DFT results

| Compound | Symmetry | System | Theory | Remark | Result |
|---|---|---|---|---|---|
| clean GaSb(110) | - | reaction Bi (adatom) + Sb (top layer) → Bi (top layer) + Sb (adatom) (an adatom's exchange into the top layer), 1.58 nm² cell | transition-state theory on r2SCAN+rVV10 | not checked against measurements | log10 of the rate constant of crossing the barrier in s⁻¹ (400 °C) 5.5; log10 of the rate constant of crossing the barrier in s⁻¹ (550 °C) 6.8; log10 of the rate constant of crossing the barrier in s⁻¹ (700 °C) 7.7 |
| amorphous oxide with a metal composition of In:Ga:Zn = 2:3:1 | - | O atom (bonded to 3 Ga at 1.84 to 1.95 Å), undefected host, quenched structure no. 2 | r2SCAN with semicore states | such values missed their lab check; a learned potential made the glass | quadrupole coupling C_Q of ¹⁷O 6.10 MHz |
| AlMe2(OiPr) adsorbed on bare rutile TiO2(110) | - | coverage 0.87 per nm², reacted: split into AlC4H10O (on O and Ti) and CH3 (on Ti), 1 Al-C bond opened | r2SCAN+rVV10 | not checked against measurements; depends on the slab's thickness; counts from the monomer, though the vapour can be largely dimers; other products may be lower | reactive adsorption energy from the gas (negative if exothermic) -3.08 eV |
| iridium | Fm3̄m, No. 225 | vacancy-mediated migration of Al, Ir-site substitutional–vacancy pair, vacancy also on the Ir site | RPBE on r2SCAN geometries | not checked against measurements | migration barrier (in all three dimensions) 2.22 eV; top of the highest hop in which the guest moves (above the lowest guest-vacancy pair) 0.66 eV; solute-vacancy binding energy (positive if they attract) -0.06 eV |
| gas-phase oxidative addition IrCp + H2 → IrH2Cp | - | - | r2SCAN-D4//ωB97X-D3(BJ) | the same calculation in ωB97M-V missed its lab check on transition metals' reaction enthalpies; strong spin-orbit coupling is left out | reaction enthalpy at 298 K -258.4 kJ/mol |
| monoclinic (P21/c) Hf0.5Zr0.5O2 with Y on 12.5% of the cation sites and compensating vacancies on 3.12% of the O sites | - | stress-free, one quasi-random Hf14Zr14Y4O62 cell | PBEsol | - | shortest edge of the pseudocubic cell 5.160 Å; middle edge of the pseudocubic cell 5.209 Å; longest edge of the pseudocubic cell 5.311 Å |
| amorphous HfO₂ with 6.7 OH/nm² | - | tricarbonyl(trimethylenemethane)ruthenium adsorbed on a full inhibitor layer of aniline (bound by aniline + OH* → C6H6N* + H2O; 4.2 per nm²), A = 1.19 nm², P = 10 Pa | transition-state theory on r2SCAN+rVV10 | not checked against measurements; one patch of a glass that a learned potential made; with estimated vibrations | log10 of the equilibrium fractional coverage by the intact molecule, ignoring reactions (250 °C) -9.8 |
| an extra Ba atom in amorphous SiO2 | - | mean over cells' lowest sites | r2SCAN+rVV10 on r2SCAN geometries | not checked against measurements; a learned potential made the glass; a charge between them is left out, as it didn't stay on the guest | transition level above valence band (+2/0) 4.19 eV |
| InGaZnO₄ in a low-density amorphous state at 4.75 g/cm³ | - | H atom (no metal; nearest O at 2.91 and 3.33 Å; H at 0.747 Å) at an O vacancy holding two H (charge +1; as H2; the missing O was bonded to 1 Ga and 2 Zn; nearest metals Ga at 1.8 Å, Zn at 2.6 Å, Zn at 2.8 Å, In at 3.1 Å and Ga at 3.7 Å) | LAK on r2SCAN geometries | a learned potential made the glass; the structure isn't a minimum in HSE06; this form is never the stable one in HSE06 | net s spin on the atom (in its PAW sphere) 0.001 electrons |
| the reaction Rh(hfac)* + H* → Rh* + Hhfac* on Rh(211) | - | Hhfac: hexafluoroacetylacetone (enol), hfac: hexafluoroacetylacetonate | harmonic transition-state theory on optB88-vdW//rev-vdW-DF2 | the same calculation in rev-vdW-DF2 missed its lab check on barriers; the saddle is only one stage's, and another may be higher; DFT didn't follow the whole path | log10 of the forward rate constant in s⁻¹ (200 °C, per site at unit coverages) 2.9; log10 of the forward rate constant in s⁻¹ (300 °C, per site at unit coverages) 4.8; log10 of the forward rate constant in s⁻¹ (400 °C, per site at unit coverages) 6.1; log10 of the backward rate constant in s⁻¹ (300 °C, per site at unit coverages) 7.9 |
| one Ga atom on free-standing monolayer h-BN with a six-atom hole (one ring) whose 6 rim atoms each carry one H | - | - | HSE06+rVV10 on r2SCAN+rVV10 geometries | the same calculation in r2SCAN+rVV10 missed its lab check | binding energy (at its deepest site, against the free atom, positive if bound) 0.56 eV; energy relative to the free atom (at the transition state for passing through) 0.58 eV; energy relative to an adatom on the pristine sheet (at its deepest site) -0.25 eV; energy relative to an adatom on the pristine sheet (at the transition state for passing through) 0.89 eV |
| N-doped SiGe (F-43m, 6.25% of Si sites substituted, 1.5×10²¹ cm⁻³) | - | ordered alloy, neutral dopants in a periodic supercell, undoped r2SCAN lattice parameters, without SOC | HSE06 on r2SCAN geometries | not checked against measurements; its carriers are neither clearly free nor bound | energy of the conduction valley at L relative to the band edge (undoped host) 0.426 eV |